Computed values

formula, space group, case, functional, density of states within about 0.4 eV of the Fermi level [states/eV per atom]
half-Heusler MgCuSb, F-43m, "Cd substituting for Cu, 1 in 8", revPBE, 0.158